## Pd₁₀ZnCd (space group C2/m)
hybrid DFT (HSE06) results
formation energy: -0.29 eV/atom

## Ti₆CuRu₂Zn₃ (space group Cmmm)
PET-OMat-S (machine-learned potential) results
formation energy: -0.35 eV/atom